{"formula": "Pt₂BeZn", "sg": "P4/mmm", "xc": "DFT (PBE)", "volume [Å³ per atom]": 13.1}